Calculated properties

Crystal, System, Method, Remark, A_iso(²⁵Mg) [MHz], Axial component b of the ²⁵Mg hyperfine tensor (A∥ = A_iso + 2b) [MHz]
MgO, "Sc_Mg–H_i, charge +1, spin 1/2, about C3v symmetry, nucleus: Mg with 6 O at 2.08 to 2.11 Å, 3.38 Å from the atom with the most spin, mean of 3 alike", HSE, this charge is never the stable one; the isotropic part lacks core polarization, -0.62, -0.20